## YB6(110) (Pm-3m)/GdAlO3(100) (Pnma)
r2SCAN+rVV10 results
remark: this method failed a lab check: work of separation
work of separation W_sep: 1.65 J m⁻²

## Im-3m Na(110) on P42/mnm CrO2(110)
r2SCAN+rVV10 results
work of separation W_sep: 2.58 J m⁻²
shortest distance across the interface: 2.17 Å
work function difference (Na minus CrO2): -3.09 eV